a-HfO₂ slab with 6.7 surface OH per nm², (cyclopentadienyl)tris(dimethylamido)hafnium adsorbed on a full inhibitor layer of benzotriazole (bound by benzotriazole + OH* → C6H4N3* + H2O; 4.2 per nm²), less one molecule per cell,, 1.19 nm² cell
functional: optB88-vdW//r2SCAN+rVV10
remark: not checked against measurements; one patch of a glass that a learned potential made
adsorption energy of the intact molecule, negative when bound: -1.07 eV